First-principles data

Formula & Symmetry & System & Functional & Remark & Result \\
\hline
tetragonal RhPd$_5$ & P4/mmm & (1 1 0)-oriented surface, 3.9 Å slab & HSE & - & calculated energy gap 0.00 eV \\
hexagonal YPdZn & P-62m & (10-10)-oriented surface, 12.5 Å slab & GGA-PBEsol & - & surface energy 1.50 J/m^2 \\
hexagonal Zr$_2$VC & P6$_3$/mmc & (11-20)-oriented surface, 8.0 Å slab & r²SCAN & doubtful & calculated energy gap 0.00 eV \\
Ta3W2Mo3 & Immm & (010) surface, 11.2 Å film & TASK & doubtful & DOS near E$_F$ (about ±0.2 eV) 0.542 states/eV per atom \\